Sr2CuRhO6 (space group I4/m) by r²SCAN → magnetisation 0.39 T, spin polarisation at Fermi level -100 %